DFT results

A surface Ga atom (bonded to 3 O, and to O of the adsorbate; 1.0 Å below the adsorbate-free surface's top heavy atom) beside adsorbed atomic O on InGaZnO₄ (amorphous, 6.9 surface OH per nm²) (coverage = 0.86/nm2) was studied in r2SCAN+rVV10 (remark: one small patch, and a learned potential made the glass; the surface is metastable, as it has a lower form; a bond of the surface opens), where its shortest bond length Ga-O equals 1.80 Å, its longest bond length Ga-O equals 1.88 Å and its bond length Ga-O (to the adsorbate) equals 1.87 Å.